Computed values

[LDA] tetragonal SiS2 (I-42d), Ir substituting for Si, 1 in 8: computed widest gap near the Fermi level = 1.084 eV, computed gap between filled and empty levels = 0.000 eV